Calculated properties

compound; space group; case; method; result
CrFeIr₆; P4/mmm; (1,1) superlattice; PBEsol; "density 19.44 g/cm³; mean distance to the nearest neighbour 2.659 Å; lattice constant a 5.344 Å; lattice constant c 3.772 Å; mean distance from Cr to its 12 nearest neighbours 2.663 Å; mean distance from Fe to its 12 nearest neighbours 2.677 Å"
BaSrNi₂S₆; P-6m2; (1,1) superlattice; r2SCAN; "density 4.225 g/cm³; mean distance to the nearest neighbour 2.473 Å; lattice constant a 6.507 Å; lattice constant c 5.730 Å; mean distance from Ba to its 12 nearest neighbours 3.373 Å; mean distance from Sr to its 12 nearest neighbours 3.369 Å"
LuNi₂Sb; P6₃/mmc; -; r2SCAN; "density 10.29 g/cm³; mean distance to the nearest neighbour 2.626 Å; lattice constant a 4.241 Å; lattice constant c 8.580 Å; mean distance from Lu to its 14 nearest neighbours 3.016 Å"
ordered Pd₃Al₀.₅In₀.₅; R-3m; (2,2) superlattice; r2SCAN; "density 10.61 g/cm³; mean distance to the nearest neighbour 2.730 Å; lattice constant a 5.577 Å; lattice constant c 27.20 Å; mean distance from In to its 12 nearest neighbours 2.812 Å; mean distance from Al to its 12 nearest neighbours 2.757 Å"
Rh8CuNi; P4/mmm; 1 + 1 superlattice; r2SCAN; "density 11.82 g/cm³; mean distance to the nearest neighbour 2.624 Å; lattice constant a 2.688 Å; lattice constant c 18.38 Å; mean distance from Ni to its 12 nearest neighbours 2.601 Å; mean distance from Cu to its 12 nearest neighbours 2.645 Å"
Rh6CoNi; Pmma; 2 + 2 superlattice; PBEsol; "density 11.84 g/cm³; mean distance to the nearest neighbour 2.619 Å; lattice constant a 5.266 Å; lattice constant b 3.716 Å; lattice constant c 10.53 Å; mean distance from Co to its 12 nearest neighbours 2.628 Å"
BaSr₃In₄As₂P₂; Cm; (2,2) superlattice; r2SCAN; "density 4.787 g/cm³; mean distance to the nearest neighbour 2.708 Å; lattice constant a 18.74 Å; lattice constant b 8.906 Å; lattice constant c 8.904 Å; β of the conventional cell 90.01 °"
NaLiPbGeBr₃Cl₃; R3; (1,1) superlattice; HSE06; "density 3.651 g/cm³; mean distance to the nearest neighbour 2.589 Å; lattice constant a 7.279 Å; lattice constant c 19.50 Å; mean distance from Cl to its 4 nearest neighbours 2.819 Å; mean distance from Br to its 4 nearest neighbours 2.952 Å"
Sb₃TeS; P2/c; (2,2) superlattice; r2SCAN; "density 5.802 g/cm³; mean distance to the nearest neighbour 2.796 Å; lattice constant a 10.45 Å; lattice constant b 8.359 Å; lattice constant c 7.159 Å; β of the conventional cell 106.0 °"
CoAlSi; P4/nmm; -; PBEsol; "density 4.846 g/cm³; mean distance to the nearest neighbour 2.376 Å; lattice constant a 3.786 Å; lattice constant c 5.452 Å; mean distance from Si to its 10 nearest neighbours 2.552 Å"
CsRbH₂Te₂; Pm; (1,1) superlattice; HSE06; "density 3.397 g/cm³; mean distance to the nearest neighbour 2.242 Å; lattice constant a 5.132 Å; lattice constant b 5.916 Å; lattice constant c 7.827 Å; β of the conventional cell 102.0 °"
VPdAu; Pmmm; (1,1) superlattice; PBEsol; "density 13.40 g/cm³; mean distance to the nearest neighbour 2.702 Å; lattice constant a 2.784 Å; lattice constant b 3.814 Å; lattice constant c 8.268 Å; mean distance from Pd to its 12 nearest neighbours 2.743 Å"